Computed values

formula; space group; system; theory; remark; result
Bi6Se4S2Te3; No. 2; -; r2SCAN+D3(BJ); -; volume per atom 30 Å3/atom
Hf4TiN4 (001) surface; No. 87; film thickness 6.8 Å; WC; -; work function 2.4 eV
LaAuZn2Ge; No. 107; -; TM; doubtful: it includes the strain energy of another functional's geometry; formation energy from the elements -0.6 eV/atom
alpha-cristobalite SiO2; -; Au dopant on a Si site, 6.25% Au doping; r2SCAN; -; "total magnetization of the cell 1 μB; highest spin moment of any atom 0.271 μB"
GdWO4Cl; No. 12; Se dopant on a Cl site, sublattice concentration 1/4; HSE06; -; "computed energy gap between occupied and unoccupied states 1.710 eV; total magnetization of the cell 29 μB; highest spin moment of any atom 6.950 μB"
Hf3C; No. 182; -; PBEsol; -; B_0 150 GPa
Ti4Sn2CP; No. 164; -; PBEsol; -; density of electronic states g(E) within roughly 0.4 eV on either side of the Fermi level 0.590 states/eV per atom
Hf2TlC MAX phase; -; -; HSE06; doubtful: it includes the strain energy of another functional's geometry; formation energy from the elements -0.7 eV/atom
Y2FeCo3; No. 194; -; PBEsol; -; "transverse acoustic velocity v_T in polycrystalline form 2.161 km/s; elastic Debye temperature θ_D 294.7 K"
Ti2VMo2 (0001) surface; No. 166; film thickness 9.0 Å; HSE06; -; computed band gap E_g 0.0 eV
MoPt (101) surface; No. 123; film thickness 9.0 Å; MEAM (force field); -; E_surf 2.3 J/m^2
GaAl4B3N8; No. 8; neutral vacancy on the Al sublattice (site 4 of 4), 32-site supercell; SOGGA11; doubtful: the moment doesn't fit the electron count, so bands are partly filled on this k-mesh; "computed largest gap near E_F 3.143 eV; computed energy gap between occupied and unoccupied states 0.000 eV"
Cu2Ge; P4/nmm; -; HSE06; -; computed band gap E_g 0.0 eV
BaLa2O4; Cmcm; neutral La vacancy, 28-atom cell; HSE06; -; "computed largest gap near E_F 3.122 eV; computed energy gap between occupied and unoccupied states 0.810 eV; total magnetization of the cell 3 μB; highest spin moment of any atom 0.690 μB"
orthorhombic YInO3; -; -; MACE-MPA-0 (machine-learned potential); -; lowest zone-centre optic mode frequency (negative when imaginary) 51.08 cm^-1
La2AuAl6Ge4; No. 166; neutral vacancy on the Au sublattice, 52-site supercell; r2SCAN; -; density of electronic states g(E) within roughly 0.4 eV on either side of the Fermi level 0.278 states/eV per atom
Pt2NiAl4; R-3m; -; HISS; -; density of electronic states g(E) within roughly 0.2 eV on either side of the Fermi level 0.321 states/eV per atom
A15 Mo3Pt; -; As dopant on a Pt site, sublattice concentration 1/8; PBEsol; -; density of electronic states g(E) within roughly 0.4 eV on either side of the Fermi level 0.895 states/eV per atom
CsLuTe2; No. 194; -; HSE06; -; "computed smallest valence-to-conduction band gap at the same k-point 2.763 eV; hole effective mass m_h* harmonically averaged over directions 0.398 m0"
LiBeN (001) surface; No. 14; film thickness 9.4 Å; r2SCAN+D3(BJ)-ATM; -; CBM depth below vacuum 3.1 eV
BiSeBr; -; As dopant on a Se site in a sheet, sublattice concentration 1/12; HISS; doubtful; CBM depth below vacuum 5.8 eV
Sc4GeO8 (100) surface; No. 12; film thickness 15.1 Å; r2SCAN+D3(BJ)-ATM; -; CBM depth below vacuum 4.8 eV
LaPtNi4; Cmmm; -; AM05; -; "density of electronic states g(E) within roughly 0.4 eV on either side of the Fermi level 1.206 states/eV per atom; spin polarization P close to the Fermi level -19.40 %; highest spin moment of any atom 0.290 μB"
AlSeAt; No. 12; neutral At interstitial, 36-site supercell; HSE06+D3(BJ); -; "total magnetization of the cell 1 μB; highest spin moment of any atom 0.381 μB"